tetragonal Sr4Ag2Mn3O8Se2 (I4/mmm) | r2SCAN | calculated E_CBM − E_VBM in the gapped spin channel 1.54 eV
tetragonal Nb4Ru5In (P4/mmm) | r2SCAN | stiffness matrix element C11 244 GPa | stiffness matrix element C12 234 GPa | stiffness matrix element C13 188 GPa | stiffness matrix element C33 278 GPa | stiffness matrix element C44 75.9 GPa | stiffness matrix element C66 81.0 GPa